When Ti2Ge5C7 (R3m) (-2.4% biaxial strain in the (0001) plane) is calculated with GFN1-xTB (tight binding), the strain energy is 15.77 meV atom⁻¹ and the half-trace of the in-plane stress tensor (compression negative) is -8.966 GPa.

When BeCd2Te3 (P3m1) (-1.2% biaxial strain in the (0001) plane) is calculated with PBEsol+D3(BJ), the strain energy is 2.250 meV atom⁻¹ and the half-trace of the in-plane stress tensor (compression negative) is -0.980 GPa.